{"formula": "LiMoO2", "sg": "F-43m", "xc": "derived from AMSET without the carriers' screening of phonons (r2SCAN's bands fitted to HSE06's, with spin-orbit coupling), and from the phonons' Boltzmann equation (r2SCAN)", "peak figure of merit with electrons at 900 K for the lattice scaled from 300 K": 0.14}
{"formula": "YAgCu4O8", "sg": "#82", "case": "temperature: 300", "xc": "derived from AMSET without the carriers' screening of phonons (r2SCAN's bands fitted to HSE06's, with spin-orbit coupling), and from the phonons' Boltzmann equation (r2SCAN)", "peak figure of merit with electrons at 900 K for the lattice scaled from 300 K": 0.44}
{"formula": "scheelite-type lead molybdate", "case": "temperature: 300", "xc": "derived from AMSET without the carriers' screening of phonons (r2SCAN's bands fitted to HSE06's, with spin-orbit coupling), and from the phonons' Boltzmann equation (r2SCAN+U)", "peak figure of merit with electrons at 900 K for the lattice scaled from 300 K": 0.6}
{"formula": "NaMoO2", "sg": "P-1", "case": "temperature: 300", "xc": "derived from AMSET without the carriers' screening of phonons (r2SCAN's bands fitted to HSE06's, with spin-orbit coupling), and from the phonons' Boltzmann equation (r2SCAN)", "peak figure of merit with electrons at 900 K for the lattice scaled from 300 K": 0.25}
{"formula": "Ag2MgGeTe4", "sg": "I-4", "case": "temperature: 300", "xc": "derived from AMSET without the carriers' screening of phonons (r2SCAN's bands fitted to HSE06's, with spin-orbit coupling), and from the phonons' Boltzmann equation (r2SCAN+rVV10)", "peak figure of merit with electrons at 900 K for the lattice scaled from 300 K": 2.32}
{"formula": "V2O5 (vanadium pentoxide)", "sg": "#85", "case": "temperature: 900, bands: hse06, carriers: electrons, doping: 19", "xc": "derived from AMSET without the carriers' screening of phonons (r2SCAN's bands fitted to HSE06's, with spin-orbit coupling), and from the phonons' Boltzmann equation (r2SCAN+rVV10)", "peak figure of merit with electrons at 900 K for the lattice scaled from 300 K": 0.26}
{"formula": "β-iron disilicide", "xc": "derived from AMSET without the carriers' screening of phonons (r2SCAN's bands fitted to HSE06's, with spin-orbit coupling), and from the phonons' Boltzmann equation (r2SCAN)", "peak figure of merit with electrons at 900 K for the lattice scaled from 300 K": 0.14}
{"formula": "CsCuO", "sg": "Cmcm", "case": "temperature: 900, bands: hse06, carriers: electrons, doping: 19", "xc": "derived from AMSET without the carriers' screening of phonons (r2SCAN's bands fitted to HSE06's, with spin-orbit coupling), and from the phonons' Boltzmann equation (r2SCAN+U)", "peak figure of merit with electrons at 900 K for the lattice scaled from 300 K": 0.62}
{"formula": "Zn2Ni3O8", "sg": "#12", "xc": "derived from AMSET without the carriers' screening of phonons (r2SCAN's bands fitted to HSE06's, with spin-orbit coupling), and from the phonons' Boltzmann equation (r2SCAN+U)", "peak figure of merit with electrons at 900 K for the lattice scaled from 300 K": 0.21}
{"formula": "Ag2PdO3", "sg": "#185", "xc": "derived from AMSET without the carriers' screening of phonons (r2SCAN's bands fitted to HSE06's, with spin-orbit coupling), and from the phonons' Boltzmann equation (r2SCAN)", "peak figure of merit with electrons at 900 K for the lattice scaled from 300 K": 1.48}
{"formula": "BePo (beryllium polonide)", "sg": "#186", "case": "temperature: 300", "xc": "derived from AMSET without the carriers' screening of phonons (r2SCAN's bands fitted to HSE06's, with spin-orbit coupling), and from the phonons' Boltzmann equation (r2SCAN)", "peak figure of merit with electrons at 900 K for the lattice scaled from 300 K": 0.68}
{"formula": "In16O17", "sg": "#38", "xc": "derived from AMSET without the carriers' screening of phonons (r2SCAN's bands fitted to HSE06's, with spin-orbit coupling), and from the phonons' Boltzmann equation (r2SCAN)", "peak figure of merit with electrons at 900 K for the lattice scaled from 300 K": 0.030}
{"formula": "AuInSiTe4", "sg": "#5", "xc": "derived from AMSET without the carriers' screening of phonons (r2SCAN's bands fitted to HSE06's, with spin-orbit coupling), and from the phonons' Boltzmann equation (r2SCAN+rVV10)", "peak figure of merit with electrons at 900 K for the lattice scaled from 300 K": 1.37}
{"formula": "Ga3Te2Se", "sg": "#63", "case": "temperature: 300", "xc": "derived from AMSET without the carriers' screening of phonons (r2SCAN's bands fitted to HSE06's, with spin-orbit coupling), and from the phonons' Boltzmann equation (r2SCAN+rVV10)", "peak figure of merit with electrons at 900 K for the lattice scaled from 300 K": 0.54}
{"formula": "TlBiS4", "sg": "#73", "case": "temperature: 300", "xc": "derived from AMSET without the carriers' screening of phonons (r2SCAN's bands fitted to HSE06's, with spin-orbit coupling), and from the phonons' Boltzmann equation (r2SCAN+rVV10)", "peak figure of merit with electrons at 900 K for the lattice scaled from 300 K": 1.18}
{"formula": "IrGaSi", "sg": "#41", "case": "temperature: 300", "xc": "derived from AMSET without the carriers' screening of phonons (r2SCAN's bands fitted to HSE06's, with spin-orbit coupling), and from the phonons' Boltzmann equation (r2SCAN)", "peak figure of merit with electrons at 900 K for the lattice scaled from 300 K": 0.61}
{"formula": "MgHg2S3", "sg": "#44", "xc": "derived from AMSET without the carriers' screening of phonons (r2SCAN's bands fitted to HSE06's, with spin-orbit coupling), and from the phonons' Boltzmann equation (r2SCAN+rVV10)", "peak figure of merit with electrons at 900 K for the lattice scaled from 300 K": 0.63}
{"formula": "PbCu2O2", "sg": "#15", "case": "temperature: 300", "xc": "derived from AMSET without the carriers' screening of phonons (r2SCAN's bands fitted to HSE06's, with spin-orbit coupling), and from the phonons' Boltzmann equation (r2SCAN+U)", "peak figure of merit with electrons at 900 K for the lattice scaled from 300 K": 0.43}
{"formula": "HgS", "sg": "C2/c", "case": "temperature: 300", "xc": "derived from AMSET without the carriers' screening of phonons (r2SCAN's bands fitted to HSE06's, with spin-orbit coupling), and from the phonons' Boltzmann equation (r2SCAN+rVV10)", "peak figure of merit with electrons at 900 K for the lattice scaled from 300 K": 1.34}
{"formula": "ordered Sn0.5Ge0.5Se0.5S0.5", "sg": "#11", "xc": "derived from AMSET without the carriers' screening of phonons (r2SCAN's bands fitted to HSE06's, with spin-orbit coupling), and from the phonons' Boltzmann equation (r2SCAN+rVV10)", "peak figure of merit with electrons at 900 K for the lattice scaled from 300 K": 1.54}
{"formula": "Ag2AuSn5P6", "sg": "#8", "xc": "derived from AMSET without the carriers' screening of phonons (r2SCAN's bands fitted to HSE06's, with spin-orbit coupling), and from the phonons' Boltzmann equation (r2SCAN)", "peak figure of merit with electrons at 900 K for the lattice scaled from 300 K": 4.16}
{"formula": "scheelite-type lead tungstate", "case": "temperature: 300", "xc": "derived from AMSET without the carriers' screening of phonons (r2SCAN's bands fitted to HSE06's, with spin-orbit coupling), and from the phonons' Boltzmann equation (r2SCAN+U)", "peak figure of merit with electrons at 900 K for the lattice scaled from 300 K": 0.51}